Mg5VRh6 (space group Cmmm)
functional: r2SCAN
per-atom electron population of the occupied V(3d) states: 3.7
mean energy of the filled vanadium 3d states measured from the Fermi level: -2.63 eV
per-atom electron population of the occupied Rh(4d) states: 8.7
mean energy of the filled rhodium 4d states measured from the Fermi level: -2.25 eV

Hf3Nb2Ga3 (space group P6_3/mcm)
functional: r2SCAN
per-atom electron population of the occupied Hf(5d) states: 2.9
mean energy of the filled hafnium 5d states measured from the Fermi level: -1.60 eV
per-atom electron population of the occupied Nb(4d) states: 4.2
mean energy of the filled niobium 4d states measured from the Fermi level: -1.80 eV
per-atom electron population of the occupied Ga(4s) states: 1.0
mean energy of the filled gallium 4s states measured from the Fermi level: -6.66 eV

BaZnWF7 (space group P2_1/c)
functional: r2SCAN+U
per-atom electron population of the occupied Ba(5p) states: 6.0
barium 5p band centre (filled states only, valence band top at zero): -11.74 eV
per-atom electron population of the occupied Zn(3d) states: 10
zinc 3d band centre (filled states only, valence band top at zero): -5.26 eV
per-atom electron population of the occupied W(5d) states: 3.8
tungsten 5d band centre (filled states only, valence band top at zero): -2.35 eV

Ca2RhGa3 (space group P63/mmc)
functional: r2SCAN
per-atom electron population of the occupied Rh(4d) states: 8.5
mean energy of the filled rhodium 4d states measured from the Fermi level: -2.28 eV
per-atom electron population of the occupied Ga(4s) states: 1.2
mean energy of the filled gallium 4s states measured from the Fermi level: -6.35 eV
per-atom electron population of the occupied Ga(4p) states: 2.6
mean energy of the filled gallium 4p states measured from the Fermi level: -2.73 eV

NdNi2Sn2 (space group I4/mmm)
functional: r2SCAN
per-atom electron population of the occupied Nd(5d) states: 2.2
mean energy of the filled neodymium 5d states measured from the Fermi level: -2.13 eV
per-atom electron population of the occupied Ni(3d) states: 9.0
mean energy of the filled nickel 3d states measured from the Fermi level: -1.67 eV
per-atom electron population of the occupied Sn(5s) states: 1.4
mean energy of the filled tin 5s states measured from the Fermi level: -7.92 eV

TlPuCl6 (space group R-3)
functional: r2SCAN+U
per-atom electron population of the occupied Tl(6s) states: 1.9
thallium 6s band centre (filled states only, valence band top at zero): -2.68 eV
per-atom electron population of the occupied Tl(6p) states: 0.6
per-atom electron population of the occupied Pu(6d) states: 2.4
per-atom electron population of the occupied Pu(5f) states: 4.8
plutonium 5f band centre (filled states only, valence band top at zero): -1.96 eV

GeAsTe3 (space group P-31m)
functional: r2SCAN+rVV10
per-atom electron population of the occupied As(4p) states: 2.9
arsenic 4p band centre (filled states only, valence band top at zero): -4.12 eV
per-atom electron population of the occupied Te(5s) states: 1.9
tellurium 5s band centre (filled states only, valence band top at zero): -11.20 eV
per-atom electron population of the occupied Te(5p) states: 4.1
tellurium 5p band centre (filled states only, valence band top at zero): -2.77 eV

SiO2 (space group Cc)
functional: r2SCAN
per-atom electron population of the occupied Si(3p) states: 0.9
silicon 3p band centre (filled states only, valence band top at zero): -4.59 eV
per-atom electron population of the occupied O(2p) states: 5.2
oxygen 2p band centre (filled states only, valence band top at zero): -2.70 eV

NiTaO4 (space group P2/c)
functional: r2SCAN+U
per-atom electron population of the occupied Ni(3d) states: 8.0
nickel 3d band centre (filled states only, valence band top at zero): -3.43 eV
per-atom electron population of the occupied Ta(5d) states: 2.3
tantalum 5d band centre (filled states only, valence band top at zero): -4.12 eV
per-atom electron population of the occupied O(2p) states: 4.9
oxygen 2p band centre (filled states only, valence band top at zero): -3.02 eV

Sr3Zn4Ge2 (space group C2/m)
functional: r2SCAN
per-atom electron population of the occupied Zn(3d) states: 10
mean energy of the filled zinc 3d states measured from the Fermi level: -7.43 eV
per-atom electron population of the occupied Ge(4s) states: 1.7
mean energy of the filled germanium 4s states measured from the Fermi level: -8.26 eV
per-atom electron population of the occupied Ge(4p) states: 4.3
mean energy of the filled germanium 4p states measured from the Fermi level: -1.97 eV

Ag2In2SnS6 (space group C2/m)
functional: r2SCAN
per-atom electron population of the occupied Ag(4d) states: 9.8
silver 4d band centre (filled states only, valence band top at zero): -3.15 eV
per-atom electron population of the occupied In(5s) states: 0.9
indium 5s band centre (filled states only, valence band top at zero): -6.22 eV
per-atom electron population of the occupied In(5p) states: 1.5
per-atom electron population of the occupied Sn(5s) states: 1.2

Ba6SbSe4 (space group Cmcm)
functional: r2SCAN+rVV10
per-atom electron population of the occupied Se(4p) states: 5.5
mean energy of the filled selenium 4p states measured from the Fermi level: -3.37 eV

Rb3Ce2ThSe6 (space group C2/m)
functional: r2SCAN+rVV10
per-atom electron population of the occupied Rb(4p) states: 6.0
mean energy of the filled rubidium 4p states measured from the Fermi level: -12.79 eV
per-atom electron population of the occupied Ce(5d) states: 1.8
per-atom electron population of the occupied Ce(4f) states: 1.3
mean energy of the filled cerium 4f states measured from the Fermi level: -0.88 eV
per-atom electron population of the occupied Th(6d) states: 2.4

Fe2Rh3 (space group C2/m)
functional: r2SCAN
per-atom electron population of the occupied Fe(3d) states: 6.5
mean energy of the filled iron 3d states measured from the Fermi level: -3.38 eV
per-atom electron population of the occupied Rh(4d) states: 8.3
mean energy of the filled rhodium 4d states measured from the Fermi level: -2.87 eV

Ba3Y2OsO9 (space group P-3m1)
functional: r2SCAN
per-atom electron population of the occupied Ba(5p) states: 5.9
mean energy of the filled barium 5p states measured from the Fermi level: -12.11 eV
per-atom electron population of the occupied Y(4d) states: 1.3
mean energy of the filled yttrium 4d states measured from the Fermi level: -3.00 eV
per-atom electron population of the occupied Os(5d) states: 5.0
mean energy of the filled osmium 5d states measured from the Fermi level: -5.35 eV

Sc4Ag3In2 (space group C2/m)
functional: r2SCAN
per-atom electron population of the occupied In(5p) states: 2.9
mean energy of the filled indium 5p states measured from the Fermi level: -2.33 eV